Computed values

GGA-PBEsol run on Hf6NiSb2 (space group P-62m) finished: 300 K resistivity of 8-nm-wide square nanowires calculated with spin-orbit interaction = 20.7 μΩ-cm